First-principles data

Compound; Space group; System; Functional; Remark; Result
CrBaS3; P63/mmc, #194; Al atom occupying a Cr lattice site, substitution level 1/6; OFR2; doubtful: the result may owe much to the strain of another method's geometry; net magnetic moment of the simulation cell (spin only) 7.228 μ_B
Ru8V; I4/mmm, #139; -; HSE; -; theoretical energy band gap 0.00 eV